First-principles data

T-phase (P42/nmc) ZrO2 (110) film with 6 layers of metal ions and vacuum on both sides, Miller indices refer to a 3.6 × 3.6 × 5.2 Å cell, 1 O per 26 Å² cell on each surface replaced by 2 F each by r2SCAN on r2SCAN+rVV10 geometries (remark: not checked against measurements; the bare film is only metastable; it may have no barrier to the lower form; only metastable) => total-energy change per oxygen atom of the bare film replaced by 2 F, with uptake of HF and release of H2O (exothermic if negative) -2.645 eV